Computed values

## Pb2MgSSe2 (space group Imm2)
DFT-PBEsol results
mean atomic volume: 24.9 Å3/atom

## ordered Cd0.75Zn0.25Se (space group I-42m)
PET-OMAD-S (machine-learned potential) results
ΔEf: -0.59 eV atom⁻¹